Formula	System	Theory	Remark	Initial-state contribution to the O 1s binding energy shift from the average over O atoms in the defect-free film [eV]	ΔEB(O 1s, initial state) with respect to the same site in the defect-free cell [eV]
amorphous InGaZnO4 (cooled at 270 K/ps)	O atom (bonded to 2 Ga and 1 Zn; 3.09 Å from the defect) at interstitial H (charge +1; as a hydroxyl; nearest metals Zn at 2.3 Å, Zn at 2.4 Å, Ga at 2.5 Å, Ga at 2.8 Å and In at 3.2 Å)	r²SCAN	not checked against measurements; a learned potential made the glass; without the cell's charged background, about 0.2 eV higher per unit of positive charge; with the core hole its sign may differ	0.33	-0.12